Simulation summary

We ran r²SCAN on WO3 (tungsten trioxide) (space group P6/mmm) (lattice fixed to that of UO3) and found that its mean nearest-neighbour distance is 2.153 angstrom and its ⟨d⟩ from the W site to its 8 NNs is 2.200 angstrom. We ran r²SCAN on Hf3Ni3Ge2Si (space group P-62m) (on the lattice of Hf3Ti3Ge2Si) and found that its mean nearest-neighbour distance is 2.661 angstrom and its ⟨d⟩ from the Ni site to its 12 NNs is 2.906 angstrom. When Mo2Cu3Ni3 (space group P-6m2) (shear strain of +3.6% between the [0001] and [11-20] directions) is calculated with r²SCAN, the mean nearest-neighbour distance is 2.526 angstrom, the shortest bond length from Cu to its first coordination sphere is 2.514 angstrom and the largest Cu–ligand distance in the first coordination shell is 2.664 angstrom. We ran GGA-PBEsol on Co3Ge2S2 (space group R-3m) (+2.25% shear strain between [0001] and [1-100]) and found that its mean nearest-neighbour distance is 2.239 angstrom, its shortest bond length from Co to its first coordination sphere is 2.121 angstrom and its largest Co–ligand distance in the first coordination shell is 2.134 angstrom. When MnFe3Si4 (space group R3) (+1.6% biaxial strain in (0001), no Poisson relaxation) is calculated with GGA-PBEsol, the mean nearest-neighbour distance is 2.286 angstrom, the shortest bond length from Fe to its first coordination sphere is 2.287 angstrom and the largest Fe–ligand distance in the first coordination shell is 2.790 angstrom. We ran r²SCAN on hexagonal close-packed ruthenium (shear strain of +1.12% between the [1-100] and [0001] directions) and found that its mean nearest-neighbour distance is 2.630 angstrom, its shortest bond length from Ru to its first coordination sphere is 2.630 angstrom and its largest Ru–ligand distance in the first coordination shell is 2.709 angstrom. We ran r²SCAN on CdSnTe2 (space group P4/mmm) (lattice fixed to that of PbSnTe2) and found that its mean nearest-neighbour distance is 3.226 angstrom and its ⟨d⟩ from the Cd site to its 6 NNs is 3.229 angstrom. We ran r²SCAN on ScPb2TaO6 (space group P4/mmm) (on the lattice of ScPb2VO6) and found that its mean nearest-neighbour distance is 2.106 angstrom and its ⟨d⟩ from the Ta site to its 6 NNs is 1.973 angstrom. When In5AlAs2P4 (space group P1) (+1% biaxial strain in the (010) plane, other dimensions held) is calculated with HSE, the mean nearest-neighbour distance is 2.505 angstrom, the shortest bond length from As to its first coordination sphere is 2.483 angstrom and the largest As–ligand distance in the first coordination shell is 2.666 angstrom. When Cu2MoSe4 (space group I-42m) (shear strain of +1.2% between the [100] and [001] directions) is calculated with r²SCAN+rVV10, the mean nearest-neighbour distance is 2.375 angstrom, the shortest bond length from Mo to its first coordination sphere is 2.364 angstrom and the largest Mo–ligand distance in the first coordination shell is 2.365 angstrom. When FePd4Zn (space group P4/mmm) (+1.2% shear strain between [110] and [001]) is calculated with GGA-PBEsol (remark: not the ground state), the mean nearest-neighbour distance is 2.573 angstrom, the shortest bond length from Fe to its first coordination sphere is 2.565 angstrom and the largest Fe–ligand distance in the first coordination shell is 2.797 angstrom. When RbIBr6 (space group R-3m) (lattice fixed to that of RbICl6) is calculated with r²SCAN, the mean nearest-neighbour distance is 2.768 angstrom and the average first-shell bond length around the Br site is 2.668 angstrom. We ran HSE on HfZr2Pt4Bi4 (space group I-42m) (shear strain of +2.25% between the [100] and [001] directions) and found that its mean nearest-neighbour distance is 2.728 angstrom, its shortest bond length from Zr to its first coordination sphere is 2.741 angstrom and its largest Zr–ligand distance in the first coordination shell is 2.769 angstrom. When Y3Ru2In (space group P4/mmm) (uniaxial strain ∥ [100]: +2%, transverse dimensions constant) is calculated with r²SCAN, the mean nearest-neighbour distance is 3.006 angstrom, the shortest bond length from Y to its first coordination sphere is 2.929 angstrom and the largest Y–ligand distance in the first coordination shell is 3.535 angstrom. When PbGeSi4N8 (space group I-4) (+3% shear strain between [100] and [001]) is calculated with HSE, the mean nearest-neighbour distance is 1.761 angstrom, the shortest bond length from Ge to its first coordination sphere is 1.881 angstrom and the largest Ge–ligand distance in the first coordination shell is 1.911 angstrom. We ran HSE on bronze-phase titanium dioxide (shear strain of +6.75% between the [001] and [010] directions) and found that its mean nearest-neighbour distance is 1.842 angstrom, its shortest bond length from Ti to its first coordination sphere is 1.754 angstrom and its largest Ti–ligand distance in the first coordination shell is 2.120 angstrom. When Na2TlNbO4 (space group I-42m) (+2% biaxial strain in (110), no Poisson relaxation) is calculated with HSE, the mean nearest-neighbour distance is 2.104 angstrom, the shortest bond length from Tl to its first coordination sphere is 2.852 angstrom and the largest Tl–ligand distance in the first coordination shell is 3.360 angstrom. We ran HSE on NaPb4Ta3O12 (space group Im-3m) (on the lattice of NaBa4Ta3O12) and found that its mean nearest-neighbour distance is 2.171 angstrom and its ⟨d⟩ from the Pb site to its 12 NNs is 2.929 angstrom. We ran r²SCAN on a two-dimensional (2D) nanosheet of HfSSe and found that its mean nearest-neighbour distance is 2.584 angstrom, its thickness between the outermost atoms is 2.974 angstrom, its lattice parameter a is 3.703 angstrom and its ⟨d⟩ from the Hf site to its 6 NNs is 2.606 angstrom. We ran r²SCAN on Na5AgAs2S8 (space group Pm) (+1.5% uniaxial strain along [010], other dimensions held) and found that its mean nearest-neighbour distance is 2.367 angstrom, its shortest bond length from Na to its first coordination sphere is 2.694 angstrom and its largest Na–ligand distance in the first coordination shell is 2.816 angstrom. We ran r²SCAN on CsIO3 (cesium iodate) (space group R3m) (-2.4% biaxial strain in (0001), no Poisson relaxation) (remark: doubtful: two programs disagree under PBEsol) and found that its mean nearest-neighbour distance is 2.086 angstrom, its shortest bond length from O to its first coordination sphere is 1.813 angstrom and its largest O–ligand distance in the first coordination shell is 1.813 angstrom. When ScIrPdB2 (space group I-4m2) (lattice fixed to that of ScIrCoB2) is calculated with r²SCAN, the mean nearest-neighbour distance is 2.132 angstrom and the ⟨d⟩ from the Pd site to its 4 NNs is 2.204 angstrom. We ran GGA-PBEsol on RbNaLiNiO2 (space group I-4m2) (lattice fixed to that of KNaLiNiO2) and found that its mean nearest-neighbour distance is 2.093 angstrom and its ⟨d⟩ from the Rb site to its 22 NNs is 3.261 angstrom. When HfZrNi2Au (space group Cmmm) (+2% biaxial strain in the (001) plane, other dimensions held) is calculated with r²SCAN, the mean nearest-neighbour distance is 2.612 angstrom, the shortest bond length from Hf to its first coordination sphere is 2.627 angstrom and the largest Hf–ligand distance in the first coordination shell is 2.681 angstrom. We ran r²SCAN+rVV10 on MoSe2 (molybdenum diselenide) (space group C2/m) (lattice fixed to that of MoTe2) and found that its mean nearest-neighbour distance is 2.565 angstrom and its ⟨d⟩ from the Se site to its 3 NNs is 2.611 angstrom. We ran r²SCAN on Ti2Fe2Rh2GaAl (space group P-4m2) (shear strain of +2.25% between the [100] and [001] directions) and found that its mean nearest-neighbour distance is 2.533 angstrom, its shortest bond length from Rh to its first coordination sphere is 2.536 angstrom and its largest Rh–ligand distance in the first coordination shell is 2.596 angstrom. We ran r²SCAN on Ba3Ag2Sb4 (space group C2/m) (shear strain of +3% between the [001] and [010] directions) and found that its mean nearest-neighbour distance is 3.034 angstrom, its shortest bond length from Ba to its first coordination sphere is 3.572 angstrom and its largest Ba–ligand distance in the first coordination shell is 3.869 angstrom. When RbNa2AgO2 (space group I4/mmm) (on the lattice of CsNa2AgO2) is calculated with GGA-PBEsol, the mean nearest-neighbour distance is 2.309 angstrom and the ⟨d⟩ from the Rb site to its 14 NNs is 3.358 angstrom. When W2Ta3Ni (space group Cm) (on the lattice of W2Mo3Ni) is calculated with r²SCAN, the mean nearest-neighbour distance is 2.615 angstrom and the ⟨d⟩ from the Ta site to its 12 NNs is 2.825 angstrom. When CaY2ZrO6 (space group R3) (shear strain of +4.5% between the [0001] and [11-20] directions) is calculated with HSE, the mean nearest-neighbour distance is 2.147 angstrom, the shortest bond length from Ca to its first coordination sphere is 2.264 angstrom and the largest Ca–ligand distance in the first coordination shell is 2.543 angstrom. When Lu2Fe2O3Se2 (space group I4/mmm) (lattice fixed to that of Pr2Fe2O3Se2) is calculated with GGA-PBEsol, the mean nearest-neighbour distance is 2.236 angstrom and the ⟨d⟩ from the Lu site to its 4 NNs is 2.216 angstrom. We ran r²SCAN on In2Ga2AlSb5 (space group C222_1) (+1% biaxial strain in (001), no Poisson relaxation) and found that its mean nearest-neighbour distance is 2.724 angstrom, its shortest bond length from Al to its first coordination sphere is 2.688 angstrom and its largest Al–ligand distance in the first coordination shell is 2.699 angstrom.